{"formula": "α-cristobalite SiO2(101) with 4.9 single silanols per nm²", "case": "band of the bend of OH bonded to Si (mixed with the motion of the slab's own bonds; Si-O stretch of OH bonded to Si; 2 modes per cell) at the reacting site before the step O-HfCl3* + H2O2 → O-HfCl2(OOH)* + HCl (earlier: HfCl4 binds at O-H and loses Cl as HCl), 1.6 nm² cell", "xc": "HSE06-D3(BJ)", "remark": "not checked against measurements; less sure, as it couples to atoms that were held", "infrared band strength per cell for out-of-plane polarisation [km/mol]": 150}